Formula; Space group; System; Functional; DOS near E_F (about ±0.4 eV) [states/eV per atom]
C2Hf2N3Ti3; I4/mmm, No. 139; P at the C position, 25% P; GGA-PBEsol; 0.390